SnSSe (C2/c, No. 15), two-dimensional crystal, 2 layers thick by rVV10 => E_vac − E_VBM 6.42 eV
MgCN₂(010) surface (Pnma, No. 62), film 4.9 angstroms in thickness by HSE06 => E_vac − E_VBM 5.89 eV
Pt₂SSe₂Te (P2₁, No. 4) by r2SCAN+rVV10 => hole conductivity effective mass (directional harmonic mean) 0.736 m₀
silver gold mercury oxide AgAu₃Hg₂O₈ (P1̄, No. 2) by PBEsol => conduction-band effective mass 1.32 m₀
L11 PdAg, neutral Ag-on-Pd antisite, 32-atom simulation cell by HSE06 => electronic DOS in a window of about ±0.4 eV centered on the Fermi energy 0.298 states/eV per atom
Fe3As (Pm-3m), (111) surface, 4.1 Å film by rVV10+SOC => vacuum work function 4.64 eV
titanium aluminum carbide Ti₃AlC (Cmcm, No. 63), neutral Ti vacancy defect (15-fold site), 30-site supercell, all Δμ = 0 relative to the elemental phases by LDA (remark: doubtful: it includes the strain energy of another functional's geometry) => defect formation enthalpy ΔHf 4.70 eV
NbSiSb (P4/nmm), (101) surface, 9.9 Å film by HISS => vacuum work function 4.87 eV
NbTi₂SiC₄(112̄0) surface (P3m1, No. 156), film 4.9 angstroms in thickness by HSE06 => vacuum work function 3.81 eV
Sc₃RuAl₃Sn₂ intermetallic (P6̄2m, No. 189), (101̄0) slab, film 12.0 angstroms in thickness by r²SCAN => electronic DOS in a window of about ±0.2 eV centered on the Fermi energy 0.403 states/eV per atom
ordered In₀.₅Al₀.₅Se (I4/mcm, No. 140) by MACE-MPA-0 (machine-learned potential) => Voigt–Reuss–Hill shear modulus 16.26 GPa, VRH-averaged elastic modulus E 39.92 GPa, elastic stiffness constant C11 53.79 GPa, elastic stiffness constant C12 18.81 GPa, elastic stiffness constant C13 4.14 GPa, elastic stiffness constant C33 58.34 GPa
Nb₂VAu intermetallic (P4/mmm, No. 123), (110) slab, film 11.4 angstroms in thickness by LDA (remark: doubtful) => electronic DOS in a window of about ±0.2 eV centered on the Fermi energy 0.937 states/eV per atom